| Compound | System | Functional | Result |
|---|---|---|---|
| gaseous Ti(CH3)3I | - | ωB97X-D3(BJ) | electric dipole magnitude 2.23 D |
| gaseous WO2F2 | - | ωB97X-D3(BJ) | electric dipole magnitude 1.66 D |
| gaseous Hf(N(CH3)2)2(C2H5)Cp | - | ωB97X-D3(BJ) | electric dipole magnitude 1.32 D |
| gaseous Os(C14H20Si2) (C14H20Si2 has SMILES C[Si](C)(c1ccc[cH-]1)[Si](C)(C)[c-]1cccc1) | from the crystal with space group P21/c, 4 formula units per primitive cell | rev-vdW-DF2 | magnitude of the molecular dipole 0.05 D; mean Os-C bond length 2.197 Å |